[SevenNet-l3i5 (machine-learned potential)] trigonal Al5As3InP3 in P3m1, -2.25% axial strain in the [11-20] direction: average volume per atom = 23 Å3/atom
[HSE] hexagonal MoPd7 in P-6m2: bulk modulus = 202 GPa
[GGA-PBEsol] CoPd3 in R-3m, at 15 GPa: D(E) averaged from about 0.2 eV below to about 0.2 eV above EF = 1.034 states/eV per atom, mean magnitude of the group velocity on the Fermi surface = 3.693 10⁵ m/s, spin polarization ratio near the Fermi energy = -42.50 %, highest spin magnetic moment among all atomic sites = 1.954 μB, M_orb for the most magnetic atomic species = 0.102 μB; vs observed: CoPd3 (phase not stated) at ambient pressure: ordered moment = 2 μB (for Co, neutron diffraction)
[HSE] Al4N2AsSb in Pmm2, -2% biaxial strain in the (100) plane: D(E) averaged from about 0.2 eV below to about 0.2 eV above EF = 0.170 states/eV per atom
[HSE] rhombohedral BiFeO6SnSr in R3 (remark: not the ground state): calculated Eg = 3.2 eV
[HSE12] hexagonal GeSe in P63/mmc, under 2 GPa pressure: calculated Eg = 0.0 eV; vs observed: GeSe (orthorhombic, Pnma) at ambient pressure: band gap = 1.1 eV (indirect)
[r²SCAN] V2CrRh9 in P4/mmm: transverse wave speed cT in a polycrystalline solid = 3.805 km/s, Debye temperature from elastic wave velocities = 528.1 K
[vdW-DF2] tetragonal Ag4Ba2CuGe3 in P-4m2 (remark: doubtful): D(E) averaged from about 0.2 eV below to about 0.2 eV above EF = 0.522 states/eV per atom